Calculated properties

Compound, System, Theory, Remark, Maxwellian EII rate coefficient at kT_e = 2 eV [m³/s], Maxwellian EII rate coefficient at kT_e = 3 eV [m³/s], Maxwellian EII rate coefficient at kT_e = 5 eV [m³/s], Maxwellian EII rate coefficient at kT_e = 10 eV [m³/s]
gaseous Ti(NHMe)(OMe)3, name: trimethoxo(methylamido)titanium, binary-encounter-Bethe (BEB) theory on G0W0 levels//ωB97X-D3(BJ), not checked against measurements, 6.3e-16, 4.9e-15, 3.2e-14, 1.6e-13
gaseous GaBr3(NCMe), name: (acetonitrile)tribromogallium, binary-encounter-Bethe (BEB) theory on G0W0 levels//ωB97X-D3(BJ), not checked against measurements, 8.4e-16, 6.5e-15, 3.8e-14, 1.8e-13
gaseous ZrF4(NHMe2), name: (dimethylamine)tetrafluorozirconium, binary-encounter-Bethe (BEB) theory on G0W0 levels//ωB97X-D3(BJ), not checked against measurements, 9.3e-17, 1.2e-15, 1.2e-14, 8.2e-14
gaseous P(OEt), name: ethoxophosphorus, binary-encounter-Bethe (BEB) theory on G0W0 levels//ωB97X-D3(BJ), not checked against measurements, 4.3e-16, 2.8e-15, 1.6e-14, 7.9e-14